Calculations on Mg<sub>2</sub>CdSe<sub>3</sub> in Cc with r²SCAN+rVV10 yield a hydrogenic donor binding energy of 51.6 meV, an a<sub>B</sub>* of a hydrogen-like donor of 18.7 Å and a total (electronic + ionic) dielectric constant ε<sub>0</sub> for screening of a point charge of 7.5.
Calculations on NaBiSe<sub>2</sub> in R-3m with r²SCAN+rVV10 yield a ρ of 6.13 g/cm3, a signed distance to the hull of all other phases (positive above) of -77 meV/atom and a cohesive energy of the solid of 3.13 eV/atom. Experimentally, NaBiSe2 (NaCl type, disordered cations, Fm-3m) has a density of 6.4 g/cm³ (powder, pycnometer).